Computed values

PBEsol predicts that Zr in P6_3/mmc, No. 194 ([2-1-10] tensile deformation with full transverse and shear relaxation) (remark: not checked against measurements) has an engineering tensile strain at the peak stress of 3.8 %.
r2SCAN gives BN in P6_3mc, No. 186 (WZ, [2-1-10] tension, other σ_ij = 0) (remark: not checked against measurements; in r2SCAN an instability sets in before the peak) an engineering tensile strain at the peak stress of 22.5 %.
RPBE predicts that WC in P-6m2, No. 187 (WC-type phase, stretched in the [0001] direction under uniaxial stress conditions) (remark: not checked against measurements; in r2SCAN an instability sets in before the peak) has an engineering tensile strain at the peak stress of 27.5 %.
PBEsol predicts that PdSi in Pnma, No. 62 (MnP structure with b < a < c, under uniaxial tensile stress in the [100] direction) (remark: not checked against measurements; in r2SCAN an instability sets in before the peak) has an engineering tensile strain at the peak stress of 21.4 %.
RPBE gives Ge in P6_3/mmc, No. 194 (hexagonal-diamond structure, in tension along [0001], other stresses relaxed) (remark: not checked against measurements) an engineering tensile strain at the peak stress of 16.4 %.
PBEsol predicts that HfC in Fm-3m, No. 225 ([100] tensile deformation with full transverse and shear relaxation) (remark: not checked against measurements; in r2SCAN an instability sets in before the peak) has an engineering tensile strain at the peak stress of 20 %.
PBEsol predicts that TiSi2 in Cmcm, No. 63 (C49 structure with a < c < b, stretched along [100] under uniaxial stress) (remark: not checked against measurements; in r2SCAN an instability sets in before the peak) has an engineering tensile strain at the peak stress of 17.5 %.
RPBE predicts that W5Si3 in I4/mcm, No. 140 (W5Si3-type phase, stretched in the [001] direction under uniaxial stress conditions) (remark: not checked against measurements; in r2SCAN an instability sets in before the peak) has an engineering tensile strain at the peak stress of 37.5 %.
r2SCAN+rVV10 gives GaS in P63/mmc (β-GaS-type structure, in tension along [0001], other stresses relaxed) (remark: not checked against measurements; the structure may change to another form before the highest stress) an engineering tensile strain at the peak stress of 6.7 %.
RPBE predicts that WSi2 in I4/mmm (C11b structure, in tension along [111], other stresses relaxed) (remark: not checked against measurements; in r2SCAN an instability sets in before the peak) has an engineering tensile strain at the peak stress of 17.5 %.
PBEsol gives RhAl in Pm-3m, No. 221 ([100] tensile deformation with full transverse and shear relaxation) (remark: not checked against measurements; in r2SCAN an instability sets in before the peak) an engineering tensile strain at the peak stress of 55 %.
r2SCAN predicts that SiC in P6_3mc, No. 186 (6H, uniaxial tensile stress along [2-1-10]) (remark: not checked against measurements) has an engineering tensile strain at the peak stress of 30 %.
RPBE gives Ga2O3 in R-3c, No. 167 (corundum phase, under uniaxial tensile stress in the [10-10] direction) (remark: not checked against measurements) an engineering tensile strain at the peak stress of 8.4 %.
r2SCAN gives Mo2C in Pbcn (ζ-Fe2N-type structure, axes a < c < b, in tension along [100], other stresses relaxed) (remark: not checked against measurements) an engineering tensile strain at the peak stress of 13.8 %.
r2SCAN gives NbP in I4_1md, No. 109 (NbAs-type phase, stretched in the [001] direction under uniaxial stress conditions) (remark: not checked against measurements) an engineering tensile strain at the peak stress of 32.5 %.